| Crystal | System | Method | Remark | Result |
|---|---|---|---|---|
| S in place of one Mo atom in the top plane of the stepped Mo(321) surface | - | rev-vdW-DF2 | - | height of S above the clean surface's top atoms 0.03 Å; displacement of S from the lattice site 0.11 Å; distance from S to the nearest Mo 2.54 Å; Bader charge of S -0.95 e; largest displacement of a host atom 0.12 Å |
| subsurface interstitial S under the Si-terminated C54-TiSi2(111) surface | axes a < b < c, 1.5 S atoms/nm², most stable site 2.15 to 4.3 Å deep | rev-vdW-DF2 | the clean surface is partly reconstructed; metastable, as a structure with a displaced host atom lies over 1 eV lower | height of S above the clean surface's top atoms -4.61 Å; distance from S to the nearest Ti 2.14 Å; distance from S to the nearest Si 2.18 Å; Bader charge of S -1.58 e |
| single substitutional S impurity in the surface plane of Nb(110) | optimized geometry has S off its nominal site | rev-vdW-DF2 | - | height of S above the clean surface's top atoms 0.54 Å; displacement of S from the lattice site 1.21 Å; distance from S to the nearest Nb 2.51 Å; Bader charge of S -1.11 e; largest displacement of a host atom 0.26 Å |
| Al₃Ta(110) slab with one S atom substituted at the Ta site 1.3 Å below its Al-terminated surface | optimized geometry has S off its nominal site | rev-vdW-DF2 | metastable, as the impurity lies over 1 eV lower away from the site | height of S above the clean surface's top atoms -0.83 Å; displacement of S from the lattice site 1.09 Å; distance from S to the nearest Al 2.51 Å; Bader charge of S -1.69 e; largest displacement of a host atom 0.75 Å |
| S occupying a single Ru vacancy in CsCl-type RuSi, 2.2 Å below the mixed Ru–Si termination of the (110) surface | - | rev-vdW-DF2 | metastable, as the impurity lies over 1 eV lower away from the site | height of S above the clean surface's top atoms -2.10 Å; displacement of S from the lattice site 0.58 Å; distance from S to the nearest Si 2.28 Å; distance from S to the nearest Ru 2.39 Å; Bader charge of S -0.76 e; largest displacement of a host atom 0.42 Å |
| S in place of one Si atom in the top plane of the Si-terminated tetragonal WSi2(112) surface | S relaxes off the site | rev-vdW-DF2 | - | height of S above the clean surface's top atoms 0.75 Å; displacement of S from the lattice site 1.55 Å; distance from S to the nearest Si 2.08 Å; distance from S to the nearest W 2.48 Å; Bader charge of S -0.98 e; largest displacement of a host atom 0.34 Å |
| S in place of one Nb atom 0.7 Å below the Si-terminated NbSi2(10-12) surface | S relaxes off the site | rev-vdW-DF2 | - | height of S above the clean surface's top atoms 0.89 Å; displacement of S from the lattice site 2.34 Å; distance from S to the nearest Si 2.10 Å; distance from S to the nearest Nb 2.53 Å; Bader charge of S -1.00 e; largest displacement of a host atom 0.82 Å |
| W(110) slab with a single S-for-W substitution at 2.2 Å depth | - | rev-vdW-DF2 | - | height of S above the clean surface's top atoms -1.75 Å; displacement of S from the lattice site 0.46 Å; distance from S to the nearest W 2.39 Å; Bader charge of S -0.85 e; largest displacement of a host atom 0.09 Å |
| S-substituted NiAl(110) (one Al replaced in the terminating Al/Ni plane) | optimized geometry has S off its nominal site | rev-vdW-DF2 | - | height of S above the clean surface's top atoms 0.58 Å; displacement of S from the lattice site 1.06 Å; distance from S to the nearest Ni 2.22 Å; distance from S to the nearest Al 2.29 Å; Bader charge of S -0.90 e; largest displacement of a host atom 0.23 Å |
| Rh(110) slab with a single S-for-Rh substitution at 5.2 Å depth | - | rev-vdW-DF2 | - | height of S above the clean surface's top atoms -4.81 Å; displacement of S from the lattice site 0.54 Å; distance from S to the nearest Rh 2.31 Å; Bader charge of S -0.24 e; largest displacement of a host atom 0.07 Å |
| S/IrAl(110) (Al–Ir-terminated surface) | 2.0 S/nm², most stable site | rev-vdW-DF2 | - | height of S above the clean surface's top atoms 1.58 Å; distance from S to the nearest Al 2.26 Å; distance from S to the nearest Ir 2.42 Å; Bader charge of S -0.74 e |
| substitutional S on one Si site 1.9 Å below the Si-terminated TaSi₂(101̄2) surface | - | rev-vdW-DF2 | - | height of S above the clean surface's top atoms -1.70 Å; displacement of S from the lattice site 0.23 Å; distance from S to the nearest Ta 2.47 Å; distance from S to the nearest Si 2.53 Å; Bader charge of S -1.05 e; largest displacement of a host atom 0.37 Å |